{"compound": "NaNbF6", "space_group": "C2/m", "method": "r²SCAN+U", "volume [Å³ per atom]": 17.5}